Calculated properties

With HSE06 hybrid DFT, we obtain for CoNi2Sn3 in P-3m1, #164 (remark: doubtful: it relaxed to a cell whose proportions differ from the given one's by over 8%) a min. optical phonon freq. at Γ (imag. as negative) of 71.78 cm-1.
With PET-OMat-S (machine-learned potential), we obtain for Au6NiBi in P4/mmm, #123 a min. optical phonon freq. at Γ (imag. as negative) of 13.85 cm-1.
Calculations on C10Br8N2 in P21/c, #14 with SevenNet-0+D3(BJ) (machine-learned potential) yield a min. optical phonon freq. at Γ (imag. as negative) of 12.29 cm-1.
With PET-MAD-S 1.6 (machine-learned potential), we obtain for Ta2Nb2C3 in C2/m, #12 a min. optical phonon freq. at Γ (imag. as negative) of 121.3 cm-1.
Calculations on TiSiO4 in Cmmm, #65 with SevenNet-l3i5 (machine-learned potential) yield a min. optical phonon freq. at Γ (imag. as negative) of 143.0 cm-1.
Calculations on CsSrSb in P63/mmc, #194 with DFT-LDA yield a min. optical phonon freq. at Γ (imag. as negative) of 48.49 cm-1.
With EAM (force field), we obtain for MoNi5 in Cmmm a min. optical phonon freq. at Γ (imag. as negative) of 164.7 cm-1.
Calculations on CaPdAl2Ge in I4mm with SevenNet-0 (machine-learned potential) yield a min. optical phonon freq. at Γ (imag. as negative) of 75.21 cm-1.
With SevenNet-l3i5 (machine-learned potential), we obtain for Hf3GeO in Cmcm, #63 a min. optical phonon freq. at Γ (imag. as negative) of 65.35 cm-1.
With DFT (PBEsol), we obtain for La2PdNiSb2 in P-6m2, #187 a min. optical phonon freq. at Γ (imag. as negative) of -49.62 cm-1.
With MACE-MPA-0 (machine-learned potential), we obtain for NaLiSn2Cl6 in R3, #146 a min. optical phonon freq. at Γ (imag. as negative) of 45.77 cm-1.
Calculations on Pd4AuCuSn2 in Pmmm, #47 (under biaxial strain of -3% in the (001) plane) with DFT (PBEsol) yield a min. optical phonon freq. at Γ (imag. as negative) of 53.09 cm-1.